First-principles data

| Crystal | Symmetry | Case | Functional | Remark | Result |
|---|---|---|---|---|---|
| Cd | Fm-3m | - | DFT-LDA | doubtful: it includes the strain energy of another functional's geometry | structural energy difference ΔE relative to the hcp phase 19.68 meV atom⁻¹ |
| Al<sub>4</sub>N<sub>3</sub>F<sub>3</sub> | C2 | (001) in-plane biaxial strain of +1% | r²SCAN | - | electron effective mass 0.37 m_e |
| ordered Hf<sub>0.5</sub>Zr<sub>0.5</sub>Se<sub>2</sub> | - | 2D slab, same cell size and shape as HfZrS<sub>4</sub> | r²SCAN | - | ⟨d<sub>NN</sub>⟩ 2.650 Å; geometric thickness (center to center of the outermost atoms) 3.225 Å; mean Se-site bond distance (CN = 3) 2.658 Å |
| Sr3Zr2PbO9 | P4/mmm | - | DFT-LDA | - | calculated minimum vertical band gap 1.690 eV |
| Ni<sub>2</sub>PBr | P-6m2 | - | r²SCAN | - | volume 15.3 A^3/atom |
| WVS₄ | P6̄m2 | -0.5% [11̄00] uniaxial strain | PBE+D3(BJ) | - | near-Fermi-level density of states (DOS, window half-width ≈ 0.2 eV) 0.310 states/eV per atom; spin polarisation near the Fermi level -35.52 %; maximum atom-resolved spin moment 0.684 μ_B; strain energy 0.313 meV atom⁻¹; longitudinal stress in uniaxial tension (+) or compression (−) -1.046 GPa |
| AuInBr4 | C2/m | - | GW (G0W0 from PBE) | - | calculated minimum vertical band gap 1.690 eV |
| ordered Sc<sub>0.5</sub>In<sub>0.5</sub>N | P4/mmm | pressure: 1.5 GPa | GW (G0W0 from LDA) | - | calculated minimum vertical band gap 1.439 eV |
| PtZrS<sub>4</sub> | P2/m | same cell size and shape as TiPtS<sub>4</sub> | PBE+D3(BJ) | - | ⟨d<sub>NN</sub>⟩ 2.432 Å; mean Zr-site bond distance (CN = 6) 2.526 Å |
| In<sub>2</sub>Ru<sub>3</sub>Mn<sub>3</sub>C<sub>2</sub> | P4mm | - | DFT-LDA | - | net spin moment 0.61 μ_B/atom |
| V<sub>3</sub>TiO<sub>8</sub> | Cm | - | GGA-PBEsol | - | volume 11.3 A^3/atom |
| ordered Al<sub>0.75</sub>Ga<sub>0.25</sub>N | Pm-3m | pressure: 9 GPa | PET-OMat-S (machine-learned potential) | - | volume 8.5 A^3/atom |
| CaH<sub>2</sub> | P4<sub>2</sub>/mnm | - | GGA-PBE | - | calculated VBM–CBM gap 2.81 eV |
| ordered HgSe<sub>0.8</sub>Te<sub>0.2</sub> | I-4m2 | - | PET-OMAD-S (machine-learned potential) | - | volume 30.0 A^3/atom |
| ordered Sn<sub>0.2</sub>Si<sub>0.8</sub>C | I-4m2 | sheared by +2.25% between the [110] and [001] axes | GFN1-xTB (tight binding) | - | directionally averaged hole effective mass (harmonic mean) 0.801 m_e; strain energy 2.616 meV atom⁻¹; shear stress 3.199 GPa |
| TaScO<sub>4</sub> | P2<sub>1</sub> | - | HSE | - | calculated VBM–CBM gap 4.72 eV |